First-principles data

[rev-vdW-DF2] solid La(C11H20NO2)3 (C11H20NO2 has SMILES COCCN=C(C)C=C([O-])C(C)(C)C), hypothetical molecular crystal isostructural with its gadolinium counterpart, space group P21/c, 4 formula units per primitive cell (remark: this method missed its lab check on differences between like compounds; this functional's sublimation energies depend on the pseudopotentials): sublimation energy excluding zero-point and thermal contributions = 170.4 kJ mol⁻¹, heat of sublimation at 298 K (approximated as static energy − 2RT) = 165.4 kJ mol⁻¹, negative of the intermolecular lattice energy = 192.1 kJ mol⁻¹, monomer relaxation energy E(optimized) − E(crystal geometry) = -21.7 kJ mol⁻¹
[r2SCAN] a-In-Ga-O (cation ratio In:Ga = 1:5), O atom (neighbours Ga at 1.82 Å (which has 4 O), Ga at 1.86 Å (4 O), In at 2.23 Å (6 O)), non-defective cell, melt-quench realization 3 (remark: not checked against measurements; a learned potential made the glass): O 1s binding energy shift without final-state effects, relative to the O average in the defect-free film = 0.17 eV
[LDA on r2SCAN+rVV10 geometries] short-circuited Pt(111)/Hf0.5Zr0.5O2(111)/Pt(111) capacitor with the film in the ferroelectric Pca2_1 phase, 6 cation planes thick, ordered alloy, fcc Pt strained to fit the film, abrupt single-domain model, polarization counted from cubic fluorite, with 1/2 O removed and 1/2 N added for each outermost cation at its top interface, polarized toward the top interface (remark: the same calculation in HSE06 missed its lab check; an electrode reconstructed): EC − EF at the interface that the polarisation points away from = 2.03 eV, electron barrier Φe at the interface with positive bound polarization charge = 1.86 eV, EF − EV at the interface that the polarisation points away from = 1.95 eV, hole barrier Φh at the interface with positive bound polarization charge = 2.12 eV
[optB88-vdW on rev-vdW-DF2 geometries] pristine (0001) face of the α polymorph of Al2O3, ordered monolayer of the thiol C12H23F3S (R-SH → RS* + H*, R = 12,12,12-trifluorododecyl, H* on a surface anion) (remark: this kind of calculation missed its lab check; at one density or more, protons moved, so the layer isn't quite the equation's product; at one density or more, includes a rearrangement of the surface; at one density or more, a surface atom has sunk, which raises the work function, and another form may be as low): energetically most favorable coverage on a per-molecule basis (out of 2.56, 3.41 and 3.83) = 3.83 molecules/nm²
[LDA] Tb-substituted polar orthorhombic Hf0.5Zr0.5O2 with Tb on 6.25% of cation sites and 1.56% of the O sites vacant to compensate it, fully relaxed, single Hf15Zr15Tb2O63 SQS: direction-averaged clamped-strain static permittivity = 22.9, εa at fixed strain (static, long axis) = 20.0, ε22(0), electronic plus ionic, at fixed strain = 24.5, static dielectric constant along the polar c axis at fixed strain = 24.3
[ωB97M-V//r2SCAN+rVV10] BCl3 adsorbed on Si(111), with one F on each top Si atom, coverage 0.87 per nm², intact (remark: not checked against measurements; an idealized termination; at best metastable, as a reacted form is lower in r2SCAN+rVV10): Ead (negative values indicate attraction to the surface) = -0.25 eV
[r2SCAN] amorphous oxide with a metal composition of In:Ga:Zn = 1:2:1, O atom (bonded to 2 In and 2 Ga; 2.78 Å from the defect) at interstitial H (charge +1; as a hydroxyl; nearest metals Ga at 2.3 Å, Ga at 2.6 Å, In at 2.7 Å, Ga at 2.8 Å and In at 3.0 Å) (remark: not checked against measurements; a learned potential made the glass; without the cell's charged background, about 0.2 eV higher per unit of positive charge; with the core hole its sign may differ): O 1s binding energy shift without final-state effects, relative to the O average in the defect-free film = 0.56 eV, defect-induced initial-state shift in the O 1s binding energy of the same atom = 0.21 eV
[r2SCAN+rVV10] H-covered Ge(001)-2×1, with its top layer of Si, gain peak (mostly the antisymmetric stretch of H bonded to two Si) in the infrared difference spectrum (after less before, reacting groups only, field normal to the surface, 20 cm-1 line width) of the step H* + H* → H2(g) (with both atoms from the first of two neighbouring top atoms that aren't dimerised (SiH-H and SiH-H); each site atom also has an outer H), 2.6 nm² cell (remark: not checked against measurements; the product may have lower forms): increase in infrared intensity per cell (equivalent single line of the same height) = 2.2 km/mol
[ωB97M-V//r2SCAN+rVV10] F2 on hydroxylated β-Ga2O3(010) with 5.8 μ1-OH and 5.8 bridging OH per nm², adsorbed without dissociation, 0.73/nm² (remark: not checked against measurements; partly dissociated, with a bond stretched by over 18%; at best metastable, as a reacted form is lower in r2SCAN+rVV10): Ead (negative values indicate attraction to the surface) = 0.41 eV
[r2SCAN+rVV10] hydrogenated amorphous silicon carbide (a-SiC:H, 42 at.% H, Si40C44H60 cell), reaction Si-H + H2S → Si-SH + H2 of one molecule with one Si-H bond, at one 1.49 Å bond picked as typical, with the attacked Si bonded to 2 H and 2 C, and the leaving H to 1 Si, in the product (remark: the glass is a bond-switching model): distance between the attacked Si and the S of the molecule = 2.14 angstrom
[r2SCAN] Ga DB backed by three N atoms near the interface of SiO2 with the polar faces of Al0.25Ga0.75N, 0.6 Å into the Al0.25Ga0.75N from interface 1, the metal face, (0001), of Al0.25Ga0.75N against SiO2, total charge 0, reaction: among the atoms of Ga• + HCl, a step that breaks Ga-Cl, Ga-H, Ga-O and Cl-H and forms Al-Cl and O-H (remark: one path at one site in one model; a more direct path may be much lower; may include a change elsewhere in the stack; not checked against measurements): energy of the transition state with respect to the neutral dangling bond plus free HCl = -0.33 eV
[ωB97M-V/SMD//B3LYP-D4 with 12 explicit outer waters] deprotonation of [Fe(C6H6O7)(H2O)3] to [Fe(C6H5O7)(H2O)3]⁻ and H⁺ in aqueous solution, ligand, in any protonation state: citrate (remark: this method missed its lab check; the method's mean absolute error on like measurements is 1.6 log units): acid dissociation constant (pKa) at 25 °C = 2.2, standard free energy of reaction (ΔG°_r, 25 °C) = 12.7 kJ mol⁻¹
[ωB97X-D3(BJ)] gaseous Co(EtCp)(OH)⁻, triplet, anion of: (ethylcyclopentadienyl)(hydroxo)cobalt: Co Hirshfeld charge = 0.01 e, net Hirshfeld charge on the ethylcyclopentadienyl (EtCp) ligand = -0.59 e, sum of Hirshfeld atomic charges over the OH ligand = -0.42 e, Hirshfeld ρs(Co) = 1.86, Hirshfeld spin population of the C5H4Et ligand = 0.06, Hirshfeld spin on the coordinated OH group = 0.08
[r2SCAN] polar orthorhombic (Pca21) ZrO2 with Ga on 3.12% of the cation sites and V on 3.12% of the cation sites, all stresses relaxed to zero, one SQS model Zr30GaVO64, homogeneous (not domain-wall) switching with polar and spacer layers swapped (remark: not checked against measurements): polarization switching barrier = 16.6 meV per formula unit, energy of the switched state referenced to the as-built state, dopants staying on the same sites = -1.0 meV per formula unit, spontaneous polarisation along c, taken as half the switched charge = 43.0 μC/cm2
[r2SCAN+rVV10] otherwise H-terminated 3C-SiC(001)-(2×1) surface, reaction NH2* → NH* + H* (decomposition of an adsorbed fragment; the group's H moves to a surface Si atom that is bonded to its site) at the two atoms of one dimer (Si-NH2 and bare Si), lateral cell area of 1.52 nm² (remark: other bonds change too; the reference surface relaxed to a lower form): ΔE_ZPE of the reaction = -0.13 eV
[G₀W₀@r2SCAN + r2SCAN relaxation energies] ceria (CeO2), Er-on-Ce substitution (remark: r2SCAN misplaces the host's 4f levels; the host's gap may be too narrow; the carriers probably lie mostly on the host's atoms; not converged with the cell's size; not checked against measurements): trap level Et − Ev (+2/+1) = 0.55 eV